Calculated properties

- amorphous ternary oxide containing gallium and zinc in a mole ratio of 1 to 2, Zn atom (neighbours O at 1.89, 1.92, 1.98 and 2.06 Å; nearest metal Zn at 3.00 Å; 2.43 Å from the defect) at interstitial H (charge +1; as a hydroxyl; nearest metals Ga at 2.3 Å, Zn at 2.4 Å, Ga at 2.4 Å, Ga at 2.6 Å and Zn at 2.7 Å): HSE06 ΔSCF on r2SCAN geometries (remark: not checked against measurements; a learned potential made the glass; without the cell's charged background, about 0.2 eV higher per unit of positive charge) XPS chemical shift ΔE$_{b}$ of the Zn 2p level relative to its mean in the defect-free film 0.13 eV
- hexagonal Re (space group P6$_{3}$/mmc, #194), free-standing 2.9 nm thick (0001) film, 13-atomic-layer-thick film: PBEsol on rescaled r2SCAN geometries (remark: not checked against measurements) excess energy with respect to bulk at 0 K 0.188 eV/atom, effective surface energy γ$_{eff}$ at 0 K (excess energy per nominal area) 2.98 J m⁻²
- hydroxylated α-cristobalite SiO$_{2}$(101) (single silanols, 4.9 OH/nm²), loss peak (mostly the O-H stretch of OH bonded to Ge) in the infrared difference spectrum (after less before, reacting groups only, field normal to the surface, 20 cm-1 line width) of the step Ge-O-H* + Hf(NMe2)4 → Ge-O-Hf(NMe2)3* + HNMe2 (earlier: GeCl4 binds at O-H and loses Cl as HCl, then H2O replaces the grafted group's Cl with OH, releasing HCl (three times)), 1.6 nm² surface cell: r2SCAN+rVV10 (remark: such values missed their lab check in r2SCAN+rVV10; the product may have lower forms) harmonic vibrational frequency 3801 cm⁻¹
- gas-phase ion-pair formation e⁻ + SiMe3(hfac) → SiMe2(hfac)⁺ + CH3⁻ + e⁻, hfac: hexafluoroacetylacetonato: ωB97M-V//ωB97X-D3(BJ) (remark: not checked against measurements) thermochemical onset at 0 K 8.54 eV
- orthorhombic ZrSi$_{2}$ (space group Cmcm, #63), migration of the Rh interstitial, unit cell chosen so that c < a < b: r2SCAN meta-GGA (remark: not checked against measurements) activation energy for migration in the [100] direction 3.19 eV, E$_{m}$ in the (010) plane 3.22 eV, E$_{m}$ (3D), upper bound 5.60 eV, formation energy of the highest transition state for Rh migration, referenced to bulk Rh 1.77 eV
- the gas-phase reaction TaCpCl4 → TaCl4 + Cp: a collision-limit estimate on PBE0-D3(BJ) (remark: not checked against measurements) maximum possible log10 k∞ at 200 °C, k∞ in s⁻¹ -9.9, maximum possible log10 k∞ at 300 °C, k∞ in s⁻¹ -4.7, maximum possible log10 k∞ at 400 °C, k∞ in s⁻¹ -1.0
- NH$_{3}$-aided aqueous reaction of water with the SiGe model cluster Ge(SiH$_{3}$)$_{2}$(OH)-SiH$_{3}$ that breaks the Ge–Si bond, 3 added explicit waters, c(etchant) = 1 mol/L, along the associative path: ωB97M-V/SMD//B3LYP-D4 (remark: this method missed its lab check; ωB97M-V's barriers for Ge and SiGe are far above those from measured etch rates) gas-phase electronic contribution to the activation free energy at 25 °C 94.6 kJ/mol, continuum solvation correction ΔΔG_solv to the free-energy barrier at 25 °C -20.7 kJ/mol, zero-point correction to the Gibbs free energy barrier at 25 °C -4.4 kJ/mol, thermal enthalpy component of the free energy barrier at 25 °C -1.9 kJ/mol, −TΔS‡ at 25 °C 58.5 kJ/mol
- cubic TiN (space group Fm-3m, #225), B step (close-packed, with a triangular microfacet) on the Ti-ended (111) surface, unreconstructed monolayer-high step on vicinal (331) with 6.0 Å wide terraces, second most favorable edge termination in PBEsol at the midpoint of the chemical potential range, 2-fold Ti as its least coordinated atom, N-deficient by 0.33 atoms per step repeat compared with bulk plus terraces: LDA on rescaled PBEsol geometries (remark: such dipoles came out smaller than the few measured ones) step-edge dipole p$_{step}$ per unit cell along the step (positive if the work function drops) 0.464 D
- amorphous ternary oxide containing gallium and zinc in a mole ratio of 1 to 1, Zn atom (bonded to 4 O at 1.87 to 2.08 Å), sample 3, generated by quenching, no defect introduced: HSE06 on r2SCAN geometries (remark: such values missed their lab check; a learned potential made the glass) ⁶⁷Zn C_Q -23.5 MHz
- trigonal Ta$_{2}$N (space group P-31m, #162), P trapped at a vacancy of N, energetically most favorable N site, P adjacent to 6 Ta: r2SCAN meta-GGA ħω_min of the three P normal modes (frozen host) 61 meV, intermediate ħω of the three localized P modes in a rigid host lattice 61 meV, energy of the highest of the three local vibrational modes of P in a frozen host lattice 61 meV
- freestanding rutile-type TiO$_{2}$ (P42/mnm) nanosheet with (110) faces and a thickness of 6 cation layers, 2×1 cell, bare, 2 Sc on Ti sites and 1 O vacancy per 38 Å² cell, dopants in the outermost cation layer: one-shot HSE06 on r2SCAN+rVV10 orbitals and geometries (remark: not checked against measurements) solution energy (taking up bixbyite Sc2O3 and giving off rutile TiO2) 0.755 eV per Sc
- the aqueous cleavage of the Si-O bond of Si(CH3)(OH)2-OSiH3 (a cluster model of a low-k organosilicate) by acetic acid, 3 further explicit waters, etchant at 1 mol/L, associative path: B3LYP-D4/C-PCM (remark: this method missed its lab check) free energy rise between the two structures that determine the ωB97M-V barrier (25 °C) 86.4 kJ/mol
- 4H-SiC, C-P pair (C$_{\mathrm{Si}}$–P$_{\mathrm{Si}}$), 4H polytype, charge -1, on the Si site with 4 C at 1.88 to 1.89 Å, atom: P with 4 C at 1.70 to 1.84 Å, part of the defect: PBEsol ΔSCF on r2SCAN geometries (remark: such values missed their lab check, which had only other elements) P 2p core-level binding energy shift relative to substitutional P on the Si site in charge state +1 -1.26 eV
- step (CH3)2NNH2* → N(CH3)2* + NH2* on the (0001) surface of ruthenium precovered with 1.9 (Cp) per nm², 1.59 nm² cell: RPBE//rev-vdW-DF2 (remark: the reactant is unbound in this method, so this means little) forward barrier E$_{a}$,fwd, referenced to the adsorbed reactant 0.42 eV
- gaseous Mn(iPr-amd), name: (N,N'-diisopropylacetamidinato)manganese: G0W0@ωB97X-D3(BJ)//ωB97X-D3(BJ) (remark: not checked against measurements) binding energy of occupied level 37 counted down from the HOMO, degenerate levels counted once 28.8 eV
- reaction Ti(N(CH3)2)2Cl2* + SiI3* → Ti(N(CH3)2)2Cl* + SiClI3* on Si/Ti-terminated C54-TiSi2(131) (axes a < b < c): harmonic transition-state theory on r2SCAN+rVV10//rev-vdW-DF2 (remark: the same calculation in rev-vdW-DF2 missed its lab check on barriers; close to its periodic image, so may depend on the cell's size; the barrier may be far too high, as the top wasn't joined to the reactant; no saddle, as the path falls straight to the products; a reactant or product has no intact minimum) log₁₀(k$_{1}$/s⁻¹), forward step, per site with θ = 1 for each adsorbed reactant, T = 200 °C -3.7, log₁₀(k$_{1}$/s⁻¹), forward step, per site with θ = 1 for each adsorbed reactant, T = 300 °C -0.7, log₁₀(k$_{1}$/s⁻¹), forward step, per site with θ = 1 for each adsorbed reactant, T = 400 °C 1.4
- Ru2Si (space group Pnma), free-standing 0.2 nm thick (010) film, 1 atomic layer, 300 K, current along [100]: PBEsol on rescaled r2SCAN geometries (remark: not checked against measurements) ballistic conductance divided by width (G$_{b}$/W) 3.43 G₀/nm, conductance per unit cross-section in the ballistic limit 1.33 ×10¹⁵ S/m², ballistic conductance per unit area relative to bulk 2.58, conductivity relative to bulk at the same constant relaxation time 5.37, ratio of majority-spin to total ballistic conductance 46 %
- β-Ga2O3 (space group C2/m), Fe on Ga's site, octahedral Ga site, charge +1, 2 unpaired electrons, no free-carrier scattering, averaged over directions: PBEsol (partly with r2SCAN force constants) + T-matrix and Boltzmann transport (remark: the same calculation in r2SCAN missed its lab check on dopants that give free carriers; the defect's scattering is probably a little low; leaves out scattering by the defect's spin or reorientation; the change in the bonds probably reaches beyond the atoms calculated; sensitive to a small gap between the defect's levels) 300 K lattice thermal conductivity at a defect density of 1E17 cm-3 17.0 W/(m·K), phonon heat conductivity for 1 × 10¹⁸ defects per cubic centimetre at room temperature 17.0 W/(m·K), phonon thermal conductivity at room temperature and a defect density of 1 × 10¹⁹ cm⁻³ 16.9 W/(m·K), κ$_{L}$ at room temperature with 1 × 10²⁰ defects/cm³ 16.1 W/(m·K), phonon thermal conductivity at room temperature and a defect density of 1 × 10²¹ cm⁻³ 12.1 W/(m·K)
- AlN(10-10) (clean surface), reacted dicobalt hexacarbonyl tert-butylacetylene (rearranged), θ = 0.59 nm⁻²: r2SCAN on r2SCAN+rVV10 geometries (remark: other products may be lower) ΔVL on adsorption with respect to the adsorbate-free substrate -0.47 eV
- Si dangling bond (backed by two Si and one O) with added O near the interface of HfO2/SiO2 on Si(001), 0.6 Å into the silicon from its upper (001) interface with SiO$_{2}$ (interface 1): HISS (remark: one site in one model; one charge is only metastable; a lower structure may be missing; the passivant also bonds to other atoms; the defect moves or rebonds away from this site; the same calculation in HSE06 missed its lab check) thermodynamic charge-state transition energy (+1/0) from the top of the silicon valence band 2.29 eV
- zinc-blende InP (space group F-43m), Mg on In's site next to P on In's site, charge 0, spin 1/2, about C1 symmetry, nucleus: P with 3 In at 2.56 to 2.57 Å and 1 P at 2.64 Å, with the most spin: HSE06 hybrid DFT net unpaired spin inside the atomic Voronoi polyhedron 0.372 electrons, s-projected spin magnetization within the atom's PAW sphere 0.040 electrons, net p-electron spin within the atom's projector augmented-wave sphere 0.178 electrons, d-orbital spin population in the atom's PAW sphere 0.002 electrons
- P diffusion along the coincidence interface of Ru(0001) with N-terminated TiN(111), matched at 16:13 surface cells, rotated by 13.9°, TiN strained by 0.3% and 0.3%: DFT (PBEsol) (remark: the same calculation in r2SCAN missed its lab check; an idealized interface) E$_{m}$ of the P–vacancy complex on Ru sites, ∥ [2-1-10] 1.44 eV, E$_{m}$ of the P–vacancy complex on Ru sites, ∥ [01-10] 1.44 eV, P interstitial(cy) migration barrier along [2-1-10] 2.04 eV, P interstitial(cy) migration barrier along [01-10] 2.04 eV
- interstitial F near the interface of amorphous Al2O3 on amorphous InGaZnO4, 6.3 Å into the amorphous InGaZnO4 from interface 2, bonded to 2 In at charge +1, bonded to 2 In + 1 Zn at charge -1: HISS (remark: one site in one model; includes a wider rearrangement of the stack; involves a charge at which the stack's own anions bond to each other; the defect moves or rebonds away from this site; not converged with the cell's size; its depth differs with its charge; the same calculation in HSE06 missed its lab check) effective electron correlation energy, U_eff, of the defect in charge state 0 -1.32 eV
- Al(Me-amd)(C$_{2}$H$_{5}$)* on Al-terminated NiAl(100), Me-amd: N,N'-dimethylacetamidinate: rev-vdW-DF2 ΔΦ$_{ads}$ at an area of 1.0 nm² per adsorbate -0.47 eV, highest harmonic vibrational frequency of the adsorbate 2997 cm⁻¹
- bixbyite Y$_{2}$O$_{3}$, Ca-for-Y substitution, lattice site of multiplicity 8 and Wyckoff letter a, bonded to 6 O, bond lengths averaging 2.28 Å: HSE06 hybrid DFT magnitude of the Ca displacement from its lattice site for defect charge +1 0.10 Å
- cubic In$_{2}$O$_{3}$, N-Sn pair (N$_{\mathrm{O}}$–Sn$_{\mathrm{In}}$), charge +1, spin 1/2, on the In site with 6 O at a mean 2.18 Å, about C1 symmetry, nucleus: O with 4 In at 2.10 to 2.24 Å, 2.92 Å from the atom with the most spin: HSE06 hybrid DFT Fermi contact hyperfine coupling a$_{iso}$ of ¹⁷O -5.59 MHz, anisotropic ¹⁷O hyperfine coupling constant b (A∥ = a + 2b) -6.56 MHz, ¹⁷O nuclear quadrupole coupling e²Qq/h -2.35 MHz, asymmetry parameter η 0.72, net unpaired spin inside the atomic Voronoi polyhedron 0.033 electrons, s-projected spin magnetization within the atom's PAW sphere 0.001 electrons
- clean β-Si$_{3}$N$_{4}$(0001) surface, C atom (in C2H5; bonded to 3 H and C; one of 3 alike) of reacted AlEt3 (split into Al (on N) and 3 × C2H5 (on Si)), θ = 0.67 nm⁻²: r2SCAN on r2SCAN+rVV10 geometries (remark: the surface is metastable, as it has a lower form; other products may be lower) Q$_{Bader}$ of C (ground state) 0.03 e, Bader atomic charge q(C) in the core-hole final state, hole charge counted -1.09 e, extra electrons in the adsorbate's Bader volumes with the core hole relative to the ground state (overestimate of charge transfer) 0.16, spread of the C 1s initial-state shifts across like atoms (highest minus lowest) 0.35 eV
- initially bare HfN(100), after adsorbing 2.5 F per nm², reaction 1/2 F2(g) → F(surface), 0.81 nm² cell: rev-vdW-DF2//r2SCAN+rVV10 (remark: not checked against measurements) mean reaction energy between zero coverage and this coverage -5.14 eV, ΔE$_{r}$ averaged over the coverage interval starting at 1.2 nm⁻² and ending at this coverage -5.12 eV
- reactant complex of the gas-phase ligand exchange Rh(Me-amd)(CO)2 + SiH2Cl2 → RhCl(CO)2 + SiH2ClN(C(CH3)(NCH3))(CH3), singlet; Me-amd: N,N'-dimethylacetamidinate: ωB97M-V//ωB97X-D3(BJ) (remark: not checked against measurements) relative enthalpy at 298 K (vs. separated reactants) -29.5 kJ/mol
- N vacancy with added Cl near the SiO$_{2}$/GaN(1-100) interface, 0.5 Å from interface 1 on the GaN side: r2SCAN meta-GGA (remark: one site in one model; shallow levels aren't counted; includes a wider rearrangement of the stack; its depth differs with its charge) q(E$_{F}$ = E$_{VBM}$), GaN 2 e, lowest-energy charge state with the Fermi level at the GaN CBM 0.00 e
- amorphous InGaZnO$_{4}$ surface with 6.9 OH groups per nm², band of the rock of SiH2 bonded to two O (mixed with the bend of OH bonded to Ga and Si; one mode per cell) at the reacting site after the step O-SiH2(NHtBu)* + H2O → O-SiH2(OH)* + tBuNH2 (earlier: SiH2(NHtBu)2 binds at O-H and loses NHtBu as tBuNH2), 1.2 nm² surface cell: r2SCAN+rVV10 (remark: not checked against measurements; one small patch, and a learned potential made the glass; the product may have lower forms) out-of-plane IR intensity per cell 16 km/mol
- amorphous In-Ga-Zn oxide (In:Ga:Zn = 10:1:1), Zn atom (bonded to 4 O at 1.89 to 1.99 Å), defect-free, quenched sample 7: HSE06 on r2SCAN geometries (remark: such values missed their lab check; a learned potential made the glass) ⁶⁷Zn C_Q 30.8 MHz